Formula  Space group  System  Functional  Remark  Result
orthorhombic Y4AlS3  No. 65  In on the Al site (In_Al), 1/4 substitution  LDA  -  density of states within about 0.4 eV of the Fermi energy 0.386 states/eV per atom
tetragonal Ru5CoAl6  No. 123  neutral vacant Ru site (Va_Ru) (site 1 of 3), 24 atoms/cell  LDA  -  density of states within about 0.4 eV of the Fermi energy 0.708 states/eV per atom
tetragonal Pt5InGe  No. 123  neutral vacant In site (Va_In), 28 atoms/cell  MS-PBEl  -  density of states within about 0.4 eV of the Fermi energy 0.669 states/eV per atom
hexagonal La2PdAs2  No. 194  -  OFR2  -  density of states within about 0.4 eV of the Fermi energy 0.236 states/eV per atom
RuRh2Al3  P4/mmm  Zn substituting for Al (8-fold site), 1 in 12  HSEsol  -  density of states within about 0.4 eV of the Fermi energy 0.213 states/eV per atom
orthorhombic TiClI2  No. 40  -  HSE06  -  density of states within about 0.4 eV of the Fermi energy 0.031 states/eV per atom; spin polarization near the Fermi level 98.59 %; largest atomic spin magnetic moment 0.896 μB
orthorhombic Zr3GaO  No. 63  -  HISS  -  density of states within about 0.4 eV of the Fermi energy 0.392 states/eV per atom
trigonal Hf6SiBi2  No. 157  -  r2SCAN  -  density of states within about 0.4 eV of the Fermi energy 0.525 states/eV per atom
β-MoGe2  No. 139  Sb on the Ge site (Sb_Ge), 1/18 substitution  r2SCAN  -  density of states within about 0.4 eV of the Fermi energy 0.219 states/eV per atom
Ni4GeSi  Pmn21  -  HSE06  -  density of states within about 0.4 eV of the Fermi energy 0.274 states/eV per atom
orthorhombic Hf2N  No. 58  neutral N self-interstitial (N_i), 24 atoms/cell  HSE12s  -  density of states within about 0.4 eV of the Fermi energy 0.318 states/eV per atom
tetragonal Fe3O4  No. 141  In on the Fe site (In_Fe) (6-fold site), 1/12 substitution  PBEsol  doubtful: the cells may be in different spin or electronic states, so their differences needn't come from the stated change  density of states within about 0.4 eV of the Fermi energy 0.782 states/eV per atom; spin polarization near the Fermi level -48.58 %; total magnetic moment per cell 42.61 μB; largest atomic spin magnetic moment 3.721 μB